Computed values

* cubic strontium titanium oxide, manganese substituting for titanium: DFT-HSE06 (remark: this charge state isn't settled) closest manganese–oxygen distance, charge state +3 1.83 angstrom, manganese displacement from the lattice site in the +3 charge state 0.02 angstrom, closest manganese–oxygen distance, charge state 0 1.91 angstrom, manganese displacement from the lattice site in the 0 charge state 0.00 angstrom, closest manganese–oxygen distance, charge state -1 1.93 angstrom, manganese displacement from the lattice site in the -1 charge state 0.00 angstrom
* rhombohedral barium titanium oxide, manganese substituting for barium: DD-RSH-CAM (remark: this charge state isn't settled) closest manganese–oxygen distance, charge state -1 2.15 angstrom, manganese displacement from the lattice site in the -1 charge state 0.90 angstrom
* rhombohedral perovskite lanthanum aluminum oxide, manganese substituting for aluminum: DFT-r2SCAN closest manganese–oxygen distance, charge state 0 1.90 angstrom, manganese displacement from the lattice site in the 0 charge state 0.00 angstrom, closest manganese–oxygen distance, charge state -1 2.05 angstrom, manganese displacement from the lattice site in the -1 charge state 0.00 angstrom